First-principles data

Task: estimate the r²SCAN-D4/SMD//B3LYP-D4 with no outer waters and a literature proton hydration energy result for the dissociation of [Zn(HSO₄)(H₂O)₅]⁺ into [Zn(SO₄)(H₂O)₅] and H⁺ in aqueous solution (ligand, in any protonation state: sulfate) (remark: the same calculation in ωB97M-V/SMD missed its lab check; the method's mean absolute error on like measurements is 4.0 log units).
Answer: pKa at 25 °C -2.1